First-principles data

Within r2SCAN+rVV10, an O atom (in O3Ru; bonded to Ru, and to Ru of the surface) of the adsorbed product of the step RuO4 → RuO3* + O* on clean Ru(0001) (coverage 0.99 per nm²) (remark: the product may have lower forms) is found to have a d_O-Ru of 1.85 Å, an oxygen–ruthenium bond distance to the surface of 1.94 Å and a height along the surface normal, measured from the adsorbate-free slab's topmost heavy atom of 2.0 Å.